DFT results

Compound, Symmetry, System, Method, Remark, Result
Ag2AuCoO4, "Pm, monoclinic", fixed Na2AuCoO4 cell, DFT-PBEsol, -, mean distance to the nearest neighbour 1.987 Å; mean distance from the Ag site to its 6 nearest neighbours 2.468 Å
3R-molybdenum(IV) telluride, -, -, PBEsol on HSE06 bands + spin-orbit coupling, doubtful, "electron mobility at 300 K (mean over directions) 89.24 cm²/(V s); electron mobility at 300 K (in the basal plane) 83.41 cm²/(V s); electron mobility at 300 K (along c) 100.9 cm²/(V s); electron mobility at 300 K (in the strained plane, on average) 83.41 cm²/(V s); electron mobility at 300 K (normal to the strained plane) 100.9 cm²/(V s); hole mobility at 300 K (along c) 23.22 cm²/(V s)"
Lu3GeS2, "P-3m1, trigonal", fixed Sc3GeS2 cell, r2SCAN+D3(BJ)-ATM+SOC, -, calculated band gap 0.00 eV
In5N2PAs2, "Cm, monoclinic", -, hybrid DFT (HSE06), -, calculated band gap 0.00 eV
ZrTiSe4, "P2/m, monoclinic", "ε_[010] = -3%, uniaxial", HSE06+D3(BJ), -, "density of states within about 0.2 eV of the Fermi level 0.075 states/eV per atom; energy relative to the unstrained cell 8.048 meV/atom; uniaxial stress, positive in tension -3.787 GPa"
Pt2CuB, "Imma, orthorhombic", -, PET-MAD-S 1.6 (machine-learned potential), -, volume 12.6 Å³/atom
B2PAs, P-4m2, -1.2% uniaxial strain along [100], DSH, -, calculated band gap 1.66 eV
Ga2Al2As3Sb, Fmm2, -, DFT (LDA), -, calculated smallest direct gap 0.675 eV